* reactant complex (RC) for the ligand-exchange reaction Hf(CH<sub>3</sub>)<sub>2</sub>I<sub>2</sub> + Al(CH<sub>3</sub>)<sub>3</sub> → Hf(CH<sub>3</sub>)<sub>3</sub>I + Al(CH<sub>3</sub>)<sub>2</sub>I in the gas phase, singlet: ωB97X-D3(BJ) C-Al Mayer bond order (extra bond between the reactants) 0.73, net Hirshfeld charge on the first reactant moiety -0.10 e